aqueous Si–N cleavage of the Si(OH)3-NH2 cluster model of SiN_x with water as the reactant and H2SO4 as the promoter, microsolvated by 3 additional H2O, c(preassociated etchant) = 1 mol/L, associative path; ωB97M-V/SMD//B3LYP-D4 (remark: this method missed its lab check); ΔE_elec of the reactant complex vs. separated reactants: -88.0 kJ mol⁻¹